Computed values

β-ZrF4(100) with one additional formula unit of ZrF4, reaction Zr(acnac)* + 3 F* → ZrF3(acnac)(g) (acnac = 4-iminopent-2-en-2-olate) at the added Zr atom (originally bonded to 6 F), 1.54 nm² cell by r2SCAN+rVV10 (remark: not checked against measurements) -> E_des of the etch product 2.64 eV
6-coordinate surface site on α-AlF3(01-12), reaction Al(SCH3)2* + F* → Al vacancy + AlF(SCH3)2(g) at a top Al atom (originally bonded to 6 F), 1.92 nm² cell by HSE06-D3(BJ)//r2SCAN+rVV10 (remark: not checked against measurements) -> E_des of the etch product 5.43 eV
β-ZrF4(-111), reaction ZrH3* + F* → Zr vacancy + ZrH3F(g) at a top Zr atom (originally bonded to 6 F), 1.80 nm² cell by rev-vdW-DF2//r2SCAN+rVV10 (remark: not checked against measurements) -> E_des of the etch product 2.90 eV
LaCl3(10-10), reaction La(THF)2* + 3 Cl* → La vacancy + LaCl3(THF)2(g) at a top La atom (originally bonded to 8 Cl), 1.96 nm² cell by rev-vdW-DF2//r2SCAN+rVV10 (remark: not checked against measurements; a state may be metastable) -> E_des of the etch product 3.84 eV
BaF2(111) slab, reaction Ba(NH3)2* + 2 F* → Ba vacancy + BaF2(NH3)2(g) at a top Ba atom (originally bonded to 7 F), 1.48 nm² cell by rev-vdW-DF2//r2SCAN+rVV10 (remark: not checked against measurements) -> E_des of the etch product 4.99 eV